First-principles data

Formula  Space group  System  Functional  Result
TiCrN2  P4/mmm  -  PET-OMat-S (machine-learned potential)  isotropic shear modulus μ (Hill approximation) 132.7 GPa; Young's modulus E in the Hill approximation 329.8 GPa; single-crystal elastic constant C11 371.3 GPa; single-crystal elastic constant C12 169.0 GPa; single-crystal elastic constant C13 90.84 GPa; single-crystal elastic constant C33 480.1 GPa
Sb2Te3  -  sheet, two layers, turned 180°, Te over Te  HSE06  calculated VBM–CBM gap 0.86 eV
TaS2  -  2D form, untwisted bilayer, S facing a hollow of the other layer  LDA (VWN)  calculated VBM–CBM gap 0.00 eV
GaTe  -  2D form, bilayer, parallel stacking, Te over Te  PBE+D3(BJ)  E_vac − E_CBM 3.93 eV